At the LDA level, CsRbNbI₆ [F4̄3m, No. 216] (remark: doubtful: the cell and its end members may not have kept one structure) shows an alloy formation enthalpy from the Fm3̄m parent compounds Cs₂NbI₆ and Rb₂NbI₆ of 0.378 meV/atom.